DFT results

Compound & Space group & Case & Theory & Result \\
\hline
tetragonal NiRu$_2$V & P4/mmm & - & r2SCAN & lattice constant a 3.758 Å; lattice constant c 3.560 Å; density 10.30 g/cm³; mean distance to the nearest neighbour 2.588 Å; mean distance from V to its 12 nearest neighbours 2.611 Å \\
trigonal Sn$_2$TiS$_6$ & P-31m & substitutional antimony on the tin site (Sb$_{Sn}$), 25% Sb substitution & r2SCAN+D3(BJ) & lattice constant a 6.252 Å; lattice constant c 5.846 Å; mean distance from the doped site to its 6 nearest neighbours 2.562 Å; change in volume per atom 0.039 % \\
monoclinic InAu$_5$ & P2/m & - & r2SCAN & lattice constant a 4.156 Å; lattice constant b 4.145 Å; lattice constant c 6.614 Å \\
monoclinic AlNiLa & P2$_1$/c & - & r2SCAN & lattice constant a 5.955 Å; lattice constant b 6.453 Å; lattice constant c 8.182 Å \\